cubic RuAl (ruthenium aluminide) [Pm$\bar{3}$m, cubic], pair made of a C interstitial and a Ru monovacancy / PBEsol (remark: not checked against measurements) / ΔE$_{f}$ relative to the most stable C site (Ru-rich limit set by E$_{f}$ = 0 for a native defect) 2.26 eV / ΔE$_{f}$ relative to the most stable C site (Al-rich limit set by E$_{f}$ = 0 for a native defect) 1.12 eV / formation energy relative to the most stable C site, at the midpoint of the chemical potential range 1.69 eV